Simulation summary

At the r2SCAN level, hexagonal Mo$_4$GaSnC$_2$ (space group P$\bar{6}$m2) shows an ε$_1$ at 633 nm of -5.8 and an ε$_2$ at 633 nm of 20. According to r2SCAN, orthorhombic Ba$_2$Pd$_3$P (space group Pmm2) has a product of resistivity and electron mean free path along the least favourable axis of 100 ×10⁻¹⁶ Ω m². At the r2SCAN level, triclinic SrUO$_2$(SeO$_3$)$_2$ (space group P$\bar{1}$) shows a G of 18.9 GPa, an elastic modulus of 47.5 GPa, a Poisson's ratio of 0.26, a theoretical density of 5.13 g cm⁻³, a hydrostatic bulk modulus of 27.6 GPa and a universal anisotropy factor A$_U$ of 3.4. According to r2SCAN, SmPd2Ge (space group Pnma) has a Ge 4p orbital occupancy per atom of 3.0 and a centroid of the occupied Ge 4p PDOS (E$_F$ = 0) of -3.41 eV. At the r2SCAN level, tetragonal LaSc$_5$Ru$_4$ (space group P4/mmm) (remark: metallic, and in good metals electrons carry most of the heat) shows a B/G ratio of 2.23, a longitudinal speed of sound of 4.69 km/s, a transverse wave speed c$_T$ of 2.49 km/s, a mean acoustic wave velocity of 2.78 km/s, a θ$_{Debye}$ of 309 K and a minimum lattice contribution to the thermal conductivity of 0.75 W/mK. At the r2SCAN level, monoclinic ZrPdPt$_4$ (space group C2/m) shows an unscreened plasma energy of the conduction electrons of 4.74 eV, a minimum unscreened plasma energy over polarizations of 4.21 eV, a plasmonic FOM (−Re ε/Im ε) at 633 nm of 0.27, an opaque-surface solar absorptance α$_{sol}$ of 35 %, a visible light transmittance of a 10 nm film of 23 % and a spectral width of the indefinite-permittivity range of 0.00 eV. At the r2SCAN level, orthorhombic Nb$_{14}$PtGa (space group Cmmm) shows a computed band-gap energy of 0.00 eV. According to r2SCAN, cubic CaRh$_3$O$_4$ (space group Pm$\bar{3}$n) has an elastic constant C$_{11}$ of 328 GPa, an elastic constant C$_{12}$ of 156 GPa and an elastic constant C$_{44}$ of 64.1 GPa.